## aqueous equilibrium [Fe(CN)5(H2O)]²⁻ + CN⁻ ⇌ [Fe(CN)6]³⁻ + H2O, ligand, in any protonation state: cyanide
ωB97M-V/C-PCM//B3LYP-D4 with no outer waters results
remark: the same calculation in ωB97M-V/SMD missed its lab check; a species' energy may be somewhat high, as it was relaxed in another filling of its open shell
log K for binding at 25 °C: 10.3

## formation of [Co(C5H7O2)(H2O)4]²⁺ and 2 H2O from [Co(H2O)6]³⁺ and C5H7O2⁻ in aqueous solution, ligand, in any protonation state: acetylacetonate
ωB97M-V/SMD//B3LYP-D4 with 12 explicit outer waters results
remark: this method missed its lab check; the method's mean absolute error on like measurements is 1.8 log units; a ligand is largely a radical, so the oxidation state is only formal
log K for binding at 25 °C: 15.4
ΔG° of reaction at 25 °C: -87.7 kJ/mol

## complexation reaction [PbCl(H2O)3]⁺ + Cl⁻ → [PbCl2(H2O)] + 2 H2O in water
PBE0-D3(BJ)/SMD//B3LYP-D4 with no outer waters results
remark: the same calculation in ωB97M-V/SMD missed its lab check; the method's mean absolute error on like measurements is 8.8 log units
log K for binding at 25 °C: 9.8

## aqueous equilibrium [Fe(H2O)6]²⁺ + C2H4O7P2⁴⁻ ⇌ [Fe(C2H4O7P2)(H2O)4]²⁻ + 2 H2O, ligand, in any protonation state: 1-hydroxyethane-1,1-diphosphonate
ωB97M-V/SMD//B3LYP-D4 with 12 explicit outer waters results
remark: this method missed its lab check; the method's mean absolute error on like measurements is 1.8 log units
log K for binding at 25 °C: 15.0
ΔG° of reaction at 25 °C: -85.4 kJ/mol

## complex formation equilibrium NH3 + [Ba(H2O)9]²⁺ ⇌ [Ba(NH3)(H2O)8]²⁺ + H2O in aqueous medium
r2SCAN-D4/SMD//B3LYP-D4 with 12 explicit outer waters results
remark: the same calculation in ωB97M-V/SMD missed its lab check; the method's mean absolute error on like measurements is 1.9 log units
log K for binding at 25 °C: -1.1

## aqueous-phase ligand substitution ([Cu(H2O)4]⁺ + C6H15NO3 → [Cu(C6H15NO3)(H2O)]⁺ + 3 H2O), ligand, in any protonation state: triethanolamine
PBE0-D3(BJ)/SMD//B3LYP-D4 with 12 explicit outer waters results
remark: the same calculation in ωB97M-V/SMD missed its lab check; the method's mean absolute error on like measurements is 2.2 log units
log K for binding at 25 °C: 7.2

## aqueous equilibrium [SnCl3]⁻ + Cl⁻ ⇌ [SnCl4]²⁻
ωB97M-V/SMD//B3LYP-D4 with 12 explicit outer waters plus a DLPNO-CCSD(T) correction found without them results
remark: the same calculation in ωB97M-V/SMD missed its lab check; the method's mean absolute error on like measurements is 2.3 log units; a species may have a lower form
log K for binding at 25 °C: -2.5

## ligand-exchange equilibrium [Ga(H2O)6]³⁺ + SO3²⁻ ⇄ [Ga(SO3)(H2O)5]⁺ + H2O in aqueous medium, ligand, in any protonation state: sulfite
LC-ωPBE-D3(BJ)/SMD//B3LYP-D4 with no outer waters results
remark: the same calculation in ωB97M-V/SMD missed its lab check; the method's mean absolute error on like measurements is 8.8 log units
log K for binding at 25 °C: 27.1

## [Cu(H2O)4]⁺(aq) + SO3²⁻(aq) ⇌ [Cu(SO3)(H2O)]⁻(aq) + 3 H2O, ligand, in any protonation state: sulfite
r2SCAN-D4/SMD//B3LYP-D4 with no outer waters results
remark: the same calculation in ωB97M-V/SMD missed its lab check; the method's mean absolute error on like measurements is 8.8 log units
log K for binding at 25 °C: 17.9

## displacement of 4 H2O from [Pb(H2O)6]²⁺(aq) by C2O4²⁻(aq) to form [Pb(C2O4)(H2O)2](aq), ligand, in any protonation state: oxalate
r2SCAN-D4/SMD//B3LYP-D4 with no outer waters results
remark: the same calculation in ωB97M-V/SMD missed its lab check; the method's mean absolute error on like measurements is 8.8 log units
log K for binding at 25 °C: 15.4

## formation of [VF(H2O)5]²⁺ from [V(H2O)6]³⁺ and F⁻ in aqueous solution with release of H2O
r2SCAN-D4/SMD//B3LYP-D4 with no outer waters results
remark: the same calculation in ωB97M-V/SMD missed its lab check; the method's mean absolute error on like measurements is 8.8 log units
log K for binding at 25 °C: 28.1

## the aqueous equilibrium [Ni(H2O)6]²⁺ + C6H5N3 ⇌ [Ni(C6H5N3)(H2O)5]²⁺ + H2O, ligand, in any protonation state: benzotriazole
LC-ωPBE-D3(BJ)/SMD//B3LYP-D4 with no outer waters results
remark: the same calculation in ωB97M-V/SMD missed its lab check; the method's mean absolute error on like measurements is 8.8 log units
log K for binding at 25 °C: 3.2

## displacement of H2O from [Ga(NH3)3(H2O)3]³⁺ by NH3 to form [Ga(NH3)4(H2O)2]³⁺ in aqueous solution
r2SCAN-D4/SMD//B3LYP-D4 with 12 explicit outer waters results
remark: the same calculation in ωB97M-V/SMD missed its lab check; the method's mean absolute error on like measurements is 1.9 log units
log K for binding at 25 °C: 2.1

## stepwise complex formation [CrF4(H2O)2]⁻ + F⁻ ⇌ [CrF5(H2O)]²⁻ + H2O in water
ωB97M-V/SMD//B3LYP-D4 with 12 explicit outer waters results
remark: this method missed its lab check; the method's mean absolute error on like measurements is 1.8 log units
log K for binding at 25 °C: -1.5
ΔG° of reaction at 25 °C: 8.4 kJ/mol

## [AuCl3(H2O)] + Cl⁻ = [AuCl4]⁻ + H2O in water
PBE0-D3(BJ)/SMD//B3LYP-D4 with 12 explicit outer waters results
remark: the same calculation in ωB97M-V/SMD missed its lab check; the method's mean absolute error on like measurements is 2.2 log units
log K for binding at 25 °C: 4.6

## aqueous equilibrium [In(H2O)6]³⁺ + C2H4O7P2⁴⁻ ⇌ [In(C2H5O7P2)(OH)(H2O)3]⁻ + 2 H2O, ligand, in any protonation state: 1-hydroxyethane-1,1-diphosphonate
ωB97M-V/SMD//B3LYP-D4 with no outer waters results
remark: this method missed its lab check; the method's mean absolute error on like measurements is 8.1 log units
log K for binding at 25 °C: 47.3
ΔG° of reaction at 25 °C: -270.2 kJ/mol